Simulation summary

## adsorbed CH3 on Ru(10-15) bearing 1.2 preadsorbed 2,4-dimethylpentadienyl (dmpd) groups per nm², 1.69 nm² cell, dmpd: 2,4-dimethylpentadienyl
rev-vdW-DF2 results
remark: this method missed its lab check on clean surfaces; the clean surface's cell may differ in width
change in adsorption energy from the clean surface (positive if weaker): 0.14 eV

## CH2OH adsorbed on the Mo(321) surface with 1.8 preadsorbed acetylacetonate ligands per nm², 1.67 nm² cell, acac: acetylacetonate
r2SCAN+rVV10//rev-vdW-DF2 results
remark: the same calculation in rev-vdW-DF2 missed its lab check on clean surfaces; the layer has a lower arrangement that the search missed; the clean surface's cell may differ in width
change in adsorption energy from the clean surface (positive if weaker): 0.07 eV